First-principles data

rev-vdW-DF2//r2SCAN+rVV10 predicts that the reaction Hf* + 4 F* + 3 Hacnac(g) → Hf vacancy + HfF(acnac)3(g) + 3 HF(g) (acnac = 4-iminopent-2-en-2-olate) at a top Hf atom (originally bonded to 6 F) on (100) HfF4 (cell area 1.52 nm²) (remark: r2SCAN+rVV10 missed its lab check on which materials etch) has an overall energy of reaction per atom etched of 3.21 eV.
harmonic transition-state theory on rev-vdW-DF2 predicts that SiH3N(CH3)2* → SiH2N(CH3)2* + H* on CoSi2(111), Si-terminated, 3.6 CO nm⁻² precoverage (A = 1.12 nm²) (remark: this method missed its lab check on clean surfaces' barriers; may be too fast, as any rise to the separated fragments isn't counted) has a log10 kf(200 °C) in s⁻¹ of 5.8, a log10 kf(300 °C) in s⁻¹ of 6.9 and a log10 kf(400 °C) in s⁻¹ of 7.6.
r2SCAN ΔSCF on r2SCAN+rVV10 geometries gives a surface Zn atom (bonded to 3 F and O, and to Cl of the adsorbate; 1.3 Å below the adsorbate-free surface's top heavy atom) beside reacted TaCl5 (split into Cl4Ta (on F, O and Zn) and Cl (on Zn)) on wurtzite ZnO(10-10) face after fluorination to 11.9 F atoms per nm² (adsorption density 0.75 nm⁻²) (remark: its lab check passed, but had no case like this; the surface is metastable, as it has a lower form; its calibration, in a metal, may not carry over; other products may be lower) a binding energy Eb of the zinc 2p3/2 level with respect to the vacuum level of the surface without adsorbates (calibrated to one measured line) of 1028.53 eV.
TASK predicts that interstitial carbon close to the interface of SiO2 with the (1-100) face of 4H-SiC (4H-SiC, 2.4 Å in from interface 1, coordinated by 1 C and 2 Si when charged +2 and by 1 C and 3 Si when charged -2) (remark: one site in one model; shallow levels aren't counted; the defect moves or rebonds away from this site; its depth differs with its charge) has a stable charge state at the VBM of 4H-SiC of 2 e and an equilibrium charge state at EF = EC in 4H-SiC of -2 e.
DFT (r2SCAN) gives the point defect Mg_Mo in dimolybdenum carbide (Mo2C) in Pbcn a QTAIM atomic charge q(Mg) of 1.64 e, an atomic magnetic moment of magnesium of 0 μB, a defect relaxation volume of 1.1 Å^3 and a d_min(Mg-C) of 2.16 Å.
HSE06 ΔSCF on r2SCAN+rVV10 geometries gives an N atom (in C8H25HfN4; bonded to H, 2 C and Hf) of reacted Hf(NMe2)4 (split into C6H18HfN3 (on O) and C2H7N (with H from the slab, with no bond to the surface)) on GaN (10-10) face with all top gallium sites singly occupied by OH and all top nitrogen sites singly occupied by hydrogen (adsorption density 1.01 nm⁻²) (remark: not checked against measurements; other products may be lower) a N 1s CLS vs. the N site with one Hf and 2 C as bonded neighbours in gas-phase TDMAHf of 1.56 eV.
TASK on r2SCAN geometries predicts that MgZnO2 (Pmc21) with Nb on 3.12% of the Zn sites (6.6×10²⁰ cm⁻³) (ordered alloy, periodic array of neutral dopants, at the undoped r2SCAN lattice, no spin-orbit coupling) (remark: not checked against measurements) has a percentage contribution of niobium to the conduction band minimum (CBM) of 1.3 % and a CBM spin splitting (minority − majority) of 0.051 eV.
TASK on r2SCAN+rVV10 geometries gives HfS2 (P-3m1) with 11.1% Re substitution for Hf (1.7×10²¹ cm⁻³) (layered bulk, periodic dopants (q = 0), undoped r2SCAN+rVV10 cell, w/o SOC) (remark: not checked against measurements) a percentage contribution of rhenium to the conduction band minimum (CBM) of 22 % and a CBM spin splitting (minority − majority) of -0.410 eV.
binary-encounter-Bethe (BEB) theory on G0W0 levels//ωB97X-D3(BJ) predicts that gaseous Hf(OiPr) (name: isopropoxohafnium) (remark: not checked against measurements) has a total ionisation cross section σ_ion for 50 eV electrons of 17.0 Å², a total ionisation cross section σ_ion for 70 eV electrons of 17.2 Å², a total ionisation cross section σ_ion for 100 eV electrons of 16.4 Å², a total ionisation cross section σ_ion for 200 eV electrons of 12.7 Å², a total ionisation cross section σ_ion for 500 eV electrons of 7.33 Å² and a total ionisation cross section σ_ion for 1000 eV electrons of 4.42 Å².
r2SCAN ΔSCF on r2SCAN+rVV10 geometries gives a C atom (in C4H10AlO; bonded to 3 H and C; one of 2 alike) of the adsorbed product of the step AlMe2(OiPr) → AlMe(OiPr)* + Me* on pristine β-Si3N4(0001) (adsorption density 0.67 nm⁻²) (remark: not checked against measurements; the surface is metastable, as it has a lower form; the product may have lower forms) a C 1s core-level shift with respect to C bound to 3 H and one C in gas-phase dimethylaluminum isopropoxide (DMAI) of 0.32 eV, an initial-state part of the C 1s shift (relative to C bonded to 3 H and C in gaseous AlMe2(OiPr)) of 1.27 eV and a final-state relaxation contribution to the C 1s core-level shift, referenced to C bonded to 3 H and C in the free AlMe2(OiPr) molecule of -0.95 eV.
HISS predicts that a-ZrO2/a-Al2O3 interface with a nearby oxygen vacancy (interface 1, depth 0.1 Å into a-Al2O3, CN(Al) = 2, CN(Zr) = 1, Fermi energy at the a-ZrO2 VBM, molecular O2 as reference) (remark: one site in one model; not checked against measurements) has a formation energy of the defect with charge q = +1 of 2.78 eV, a formation energy of the defect with charge q = 0 of 6.93 eV, a formation energy of the defect with charge q = -1 of 12.21 eV and a formation energy of the defect with charge q = -2 of 18.15 eV.
ωB97X-D3(BJ) gives the product complex of the gas-phase ligand exchange Rh(EtCp)(cod) + AlH3 → RhH(cod) + AlH2(EtCp) (singlet; cod: 1,5-cyclooctadiene) an entropy relative to the separated reactants at 298 K and 1 bar of -146.3 J/(mol K), a r_Rh–Al (extra reactant–reactant bond) of 2.44 Å, a Rh-Al MBO (additional reactant–reactant bond) of 0.52, a r_Rh–H (extra reactant–reactant bond) of 1.69 Å, a Rh-H MBO (additional reactant–reactant bond) of 0.45 and a net Hirshfeld charge on the first reactant moiety of 0.06 e.
rev-vdW-DF2 predicts that CH3OH* on CO-precovered Ir(211), 9.1 CO nm⁻² (A = 1.09 nm²) has a minimum adsorbate–surface O–Ir distance of 2.27 Å, a longest C-H bond length in the adsorbate of 1.10 Å, a C–O bond length in the adsorbate of 1.45 Å and an O–H bond length in the adsorbate of 0.99 Å.
hybrid DFT (HSE06) predicts that O interstitial in 2:1:2 (In:Ga:Zn) amorphous In-Ga-Zn oxide (averaged over sites, Fermi level at EC, chemical potential from ½O2) (remark: a learned potential made the glass; not checked against measurements, and a related check on crystals missed) has a formation energy at charge -2 of -0.66 eV.
DFT (PBEsol) gives (La, Na) co-doped Ruddlesden-Popper Sr5Ti4O13 (1 La and 1 Na on Sr sites per 2 formula units) (most stable ordering found, fully relaxed to zero stress, space group P1, a ≤ b in the undistorted Ruddlesden-Popper cell) (remark: the same calculation in r2SCAN+rVV10 missed its lab check; functionals disagree on whether it's polar; the cell is polar, so this may be a frozen ferroelectric's response; its symmetry isn't settled) a soft-mode frequency along the a axis of 20 cm-1, a b-axis soft-mode frequency of 20 cm-1, a frequency of the soft mode polarized along c of 339 cm-1, a ratio of the soft-mode dielectric strength to the ionic permittivity along a of 0.64, a soft-mode share of the b-axis lattice permittivity of 0.19 and a fraction of the c-axis ionic permittivity due to the soft mode of 0.40.
HSE06 on r2SCAN geometries predicts that an O atom (bonded to 2 In and 1 Ga; 2.21 Å from the defect) at interstitial H (charge +1; as a hydroxyl; nearest metals Ga at 2.5 Å, In at 2.6 Å, In at 2.8 Å, In at 2.8 Å and In at 3.1 Å) in amorphous indium gallium zinc oxide with an atomic ratio of In:Ga:Zn = 2:3:1 (remark: such values missed their lab check; a learned potential made the glass) has a ¹⁷O quadrupole coupling constant (C_Q) of 3.37 MHz.
r2SCAN+rVV10//rev-vdW-DF2 predicts that the reaction RuO4* → RuO3* + O* on Al-terminated RuAl(100) precovered with 16.7 H per nm² (1.07 nm² cell) (remark: the same calculation in rev-vdW-DF2 missed its lab check on clean surfaces' barriers; the saddle has no imaginary mode on a rigid slab; the surface itself rearranges; the layer rearranges into a higher form than its reference, and a lower one may exist) has a transition-state level on the energy profile, with the gas-phase reactant as zero of -7.38 eV and a transition-state energy relative to that on the clean surface, both referenced to the gas phase of 0.14 eV.
r2SCAN+rVV10 predicts that an AbC BcA-stacked parallel MgCl2 bilayer (stacking sequence read from the bottom up, capital letters denote anions) (remark: not checked against measurements; the conduction edge is a shallow state that may depend on the vacuum's width) has a conduction band edge at Γ with respect to the vacuum level above the slab of -1.756 eV, a projected weight of the lowest-energy conduction band state on layer 1 from the bottom of 50 % and a projected weight of the lowest-energy conduction band state on layer 2 from the bottom of 50 %.
DFT (PBEsol) gives perovskite BaZrO3 with 1 Sc for Zr and 1 interstitial H in 8 formula units (lowest arrangement found, stress-free, space group Pm, pseudocubic axes a ≤ b ≤ c) (remark: the same calculation in PBEsol on the r2SCAN+rVV10 structure missed its lab check) a clamped-ion permittivity ε∞,a of 4.88, a bb component of the electronic dielectric tensor of 4.82 and an optical-frequency dielectric constant for E ∥ c of 4.93.
DFT (r2SCAN) gives a freestanding 1.62-nm-thick (10-10)-oriented thin film of niobium disilicide (NbSi2) in P6222 (23-layer slab, Si-terminated on both sides, outermost Si–Si interlayer spacing 0.66 Å before relaxation, transport along [1-210] at 300 K, projected onto atomic spheres) a ballistic conductance projected onto layer 13 from the top (Si), normalised to the total of 0.8 %, a ballistic conductance projected onto layer 14 from the top (Si), normalised to the total of 0.5 %, a ballistic conductance projected onto layer 15 from the top (Nb), normalised to the total of 14.4 %, a ballistic conductance projected onto layer 16 from the top (Si), normalised to the total of 0.6 %, a ballistic conductance projected onto layer 17 from the top (Si), normalised to the total of 1.1 % and a ballistic conductance projected onto layer 18 from the top (Nb), normalised to the total of 7.2 %.
DFT (PBEsol) gives the band of the antisymmetric Mo-Cl stretch of Cl bonded to Mo (one mode per cell) at the reacting site before the step O-MoCl4* + H2S → O-MoCl3(SH)* + HCl (earlier: MoCl5 binds at O-H and loses Cl as HCl) on α-cristobalite SiO2(101) with 4.9 single silanols per nm² (1.6 nm² cell) a ⟨d⟩ of the stretching bonds of 2.236 Å.
r2SCAN+rVV10 predicts that an O atom (in O2; bonded to O, and to Pt of the surface) of reacted O3 (split into O2 (on Pt) and O (on Pt)) on bare (111)-oriented platinum surface (adsorption density 0.94 nm⁻²) (remark: other products may be lower) has a d_O-O of 1.39 Å, a length of the O-Pt bond to the substrate of 2.00 Å and a height relative to the topmost heavy atom of the surface before adsorption of 1.8 Å.
rev-vdW-DF2 predicts that an ordered monolayer of the alkyne C6H10 (R-C≡CH → RCC* + ½ H2, R = butyl) on bare (111)-oriented aluminum surface (Γ = 4.15 molecules nm⁻², 2/cell) (remark: not checked against measurements) has a work function of the bare surface of 4.24 eV.
DFT (r2SCAN) predicts that an In atom (bonded to 5 O at 2.09 to 2.18 Å) in amorphous In-Zn oxide (In:Zn = 5:1) (defect-free, quenched sample 3) (remark: such values missed their lab check, which had only other elements; a learned potential made the glass) has a ¹¹⁵In nuclear quadrupole coupling constant (C_Q) of 211 MHz and an EFG tensor asymmetry of 0.58.
r2SCAN on r2SCAN+rVV10 geometries predicts that a surface In atom (bonded to 4 O, and to Cl of the adsorbate; 0.9 Å below the adsorbate-free surface's top heavy atom) beside reacted TaCl5 (split into Cl4Ta (on In and O) and Cl (on In)) on clean bixbyite In2O3(111) surface (adsorption density 0.56 nm⁻²) (remark: other products may be lower) has a ground-state QTAIM charge of In of 1.85 e and a final-state Bader charge of In, including the core-hole charge of 2.24 e.
DD-PBE0 on HSE06 geometries gives the point defect Co_La in A-type lanthanum oxide (charge -2, spin 1, about C1 symmetry, nucleus: La with 7 O at 2.36 to 2.74 Å and 1 Co at 3.08 Å, 3.08 Å from the atom with the most spin) (remark: hardly checked against measurements for such a metal; the isotropic part lacks core polarization) an A_iso(¹³⁹La) of -3.86 MHz and a lanthanum-139 axial hyperfine parameter b (with A∥ = a + 2b) of -0.55 MHz.
r2SCAN+rVV10 gives an unsupported 6-cation-layer (001) slab cleaved from ferroelectric o-ZrO2 (Pca21) (polar c axis, 1 H2O adsorbed on each surface per 27 Å² cell, surfaces labeled by the as-cut polarization) (remark: not checked against measurements; the film left that phase as it relaxed, and what it became depends on the search; sensitive to the arrangement of H) a vacuum level (VL) offset of the +P face with respect to the −P face of -0.42 eV.
CCSD(T)//ωB97X-D3(BJ) gives dissociative electron ionisation of isolated AlCl2(OCH2CF3) to AlCl(OCH2CF3)⁺ + Cl + 2e⁻ (cation rearranged) (remark: not checked against measurements) a minimum energy thermochemically required for the reaction at 0 K of 11.75 eV.
HSE06 on r2SCAN geometries predicts that an In atom (bonded to 5 O; 3.65 Å from the defect) at interstitial H (charge -1; as a hydroxyl; nearest metals In at 2.7 Å, Zn at 2.7 Å, Ga at 2.8 Å, Zn at 2.8 Å and Zn at 3.3 Å) in amorphous In-Ga-Zn oxide (In:Ga:Zn = 5:1:6) (remark: such values missed their lab check, which had only other elements; a learned potential made the glass; it may ionize in a larger cell; metals trap two of the electrons, and in HSE06 such forms are almost never as stable as charge +1) has a ¹¹⁵In nuclear quadrupole coupling constant (C_Q) of 299 MHz.
LAK on r2SCAN geometries gives an In atom (bonded to 6 O; 3.72 Å from the defect) at an O vacancy holding one H (charge -1; as H on metal; the missing O was bonded to 1 In, 2 Ga and 1 Zn; nearest metals Zn at 2.1 Å, In at 2.2 Å, Ga at 2.2 Å, Ga at 2.8 Å and Zn at 3.1 Å) in amorphous indium gallium zinc oxide with an atomic ratio of In:Ga:Zn = 1:4:1 (remark: such values missed their lab check, which had only other elements; a learned potential made the glass; it may ionize in a larger cell; metals trap two of the electrons, and in HSE06 such forms are almost never as stable as charge +1) a ¹¹⁵In nuclear quadrupole coupling constant (C_Q) of -43 MHz.
HSE06-D3(BJ)//r2SCAN+rVV10 gives the reaction O-H* + Ta(NtBu)(NMe2)3 → O-Ta(NtBu)(NMe2)2* + HNMe2 (first ligand exchange) on hydroxylated Al2O3(0001) of the α phase, with 15.3 bridging OH groups per nm² (simulation cell of area 1.37 nm²) (remark: r2SCAN+rVV10 missed its lab check on barriers; a lower path may exist) a barrier height ΔE‡ referenced to the adsorbed reactant state of 0.80 eV, a transition-state energy relative to the separated reactants of -0.43 eV and a backward activation energy from the adsorbed product complex of 0.02 eV.
PBEsol ΔSCF on r2SCAN+rVV10 geometries gives a Cl atom (bonded to 3 Mo of the surface) of reacted ClF3 (split into Cl (on Mo) and 3 × F (on Mo)) on O-covered Mo(110) (0.50 ML, threefold sites, 2×1) (adsorption density 0.89 nm⁻²) (remark: its lab check passed, but had no case like this; other products may be lower) a Cl 2p3/2 core-level binding energy relative to EF (calibrated against one experimental peak) of 198.84 eV.